First-principles data

InGaZnO4 (amorphous, quench rate = 270 K/ps), In atom (neighbours O at 2.09, 2.16, 2.21, 2.24 and 2.25 Å; H at 1.97 Å; nearest metal In at 3.19 Å; 1.97 Å from the defect) at an O vacancy holding one H (charge 0; as H on metal; the missing O was bonded to 2 In and 1 Ga; nearest metals In at 2.0 Å, Zn at 2.2 Å, Zn at 2.6 Å, Zn at 2.7 Å and Ga at 2.9 Å) | DFT-r2SCAN (remark: a learned potential made the glass; it may ionize in a larger cell) | l = 0 component of the spin population in the atom's PAW augmentation sphere 0.001 electrons | atomic p spin population (PAW sphere) 0.003 electrons | spin-up minus spin-down d occupation in the atom's PAW sphere 0.002 electrons